Computed values

* NiAu₂Zn (space group P4mm), (1 1 0) face, film thickness 4.0 Å: r2SCAN+rVV10 (remark: doubtful) DOS near EF (about ±0.2 eV) 0.541 states/eV per atom
* HfSeHBr, neutral Se monovacancy (V_Se) in a sheet, 36-atom simulation cell: WC (remark: doubtful) ionisation energy 5.11 eV
* YPo (space group Fm3̄m), (101̄0) face, film thickness 6.3 Å: DFT (PBEsol) specific surface energy 0.77 J/m^2
* Sr₂SbBr, (001) thin film, ≈10-Å-thick layer, film plane {100} in the underlying cubic frame, outermost Sb exchanged for Bi: WC ionisation energy 3.84 eV